First-principles data

When the reaction MoO2(acac)2* → MoO2(CH3C(O)CC(CH3)O)(acac)* + H* on Mo(110) precovered with 5.7 CH3 per nm² (1.75 nm² cell, acac: acetylacetonate) is calculated with rev-vdW-DF2, the C-H separation at the saddle point for the dissociating bond is 1.56 Å, the ν‡ (magnitude of the imaginary frequency, fixed slab) is 1116 cm-1, the net Bader charge of the adsorbate at the transition state is -2.96 e and the ΔZPE‡ (forward) is -0.16 eV.
We ran rev-vdW-DF2 on the band of the antisymmetric C-H stretch of CH3 bonded to Ru and Si (2 modes per cell) at the reacting site after the step SiHMe3 → SiMe3* + H* on bare Ru(0001) surface (cell area 1.0 nm²) (remark: such values missed their lab check in r2SCAN+rVV10; the product may have lower forms) and found that its intensity-weighted average harmonic wavenumber is 3016 cm-1.
We ran transition-state theory on r²SCAN+rVV10 on the reaction O-H* + O-SiH3* → (O)2SiH2* + H2 (later ligand exchange; following O-H* + SiH3(NiPr2) → O-SiH3* + HNiPr2; the grafted Si is bonded to one O of the surface) on SiO2(101) (α-cristobalite, 4.9 single silanols/nm²) (1.63 nm² supercell) (remark: this method missed its lab check on barriers) and found that its log₁₀[k(100 °C)/s⁻¹] for the barrier-crossing step is -9.6, its log₁₀[k(200 °C)/s⁻¹] for the barrier-crossing step is -5.2, its log₁₀[k(300 °C)/s⁻¹] for the barrier-crossing step is -2.4 and its log₁₀[k(400 °C)/s⁻¹] for the barrier-crossing step is -0.3.
When an ordered monolayer of the amine C10H6F17N (R-NH2 → RNH2*, R = 1H,1H,2H,2H-perfluorodecyl) on unpassivated (0001) face of hexagonal La2O3 (areal density 2.49 nm⁻², 1-molecule supercell) is calculated with rev-vdW-DF2 (remark: this kind of calculation missed its lab check), the height of the monolayer's topmost atom above that of the uncoated surface, excluding hydrogen atoms is 11.2 Å.
When Ni substituting for Ti at the coherent interface of C54 TiSi2(001) with O-terminated α-quartz SiO2(0001) (one solute atom per 0.59 nm², matched at 1:1 surface cells, rotated by 0.1°, SiO2 strained by -2.9% and -3.4%, with a the shortest axis and c the longest) is calculated with r2SCAN meta-GGA (remark: not checked against measurements; an idealized interface, with no sites tried inside the SiO2; the host has moments that may be an artifact; the conductor would break within itself first; the fracture surfaces are metastable; the bare oxygen-rich face may have a lower form), the free-surface segregation energy from a substitutional site in bulk TiSi2 (negative if bound), solute on the TiSi2 fracture surface is -2.79 eV.
When a C atom (bonded to 2 C and N) of intact adsorbed aniline on hydroxylated α-Al2O3(0001) surface with 5.1 terminal and 5.1 bridging OH groups per nm² (adsorbate coverage of 0.73 per nm²) is calculated with PBEsol ΔSCF on r²SCAN+rVV10 geometries (remark: at best metastable, as a reacted form is lower; a bond of the surface opens), the C 1s BE (vs. E_vac of the adsorbate-free surface, one-point calibration to experiment) is 292.19 eV.
When a F(i)-P(N) pair in wurtzite gallium nitride (charge -1, Cs symmetry, local vibrational mode: the 4th highest of 9, mostly of atoms other than the defect's F, in a phonon gap) is calculated with r2SCAN meta-GGA (remark: the structure may be metastable in r2SCAN), the mode kinetic energy fraction on N at 2.40 Å from the defect's F is 0.68, the mode kinetic energy fraction on N at 2.33 Å from the defect's F is 0.08, the mode KE fraction on one Ga at 1.95 Å from defect F (higher of 2 values) is 0.03 and the fraction of the mode's kinetic energy on a Ga atom 1.95 Å from the defect's F atom (smaller fraction of 2 such atoms) is 0.03.
We ran RPBE//rev-vdW-DF2 on SiCl4 on nickel-terminated δ-Ni2Si(100) (axes b < a < c) with a pre-existing silicon coverage of 13.4 atoms per nm² (surface cell area 1.05 nm²) (remark: the same calculation in rev-vdW-DF2 missed its lab check on clean surfaces; it binds differently on the clean surface) and found that its E_ads − E_ads(clean surface), positive if weaker is 0.17 eV.